Simulation summary

A free-standing 2D crystal of germanium monoselenide (R-3m, No. 166) (1 layer) was studied in WC, where its effective mass of electrons equals 0.30 m_e.
The Hg(Zn) defect (site 1 of 2) in CdZn2S3 (R3m, No. 160) (1 in 8) was studied in r²SCAN, where its substitutional energy equals 1.56 eV.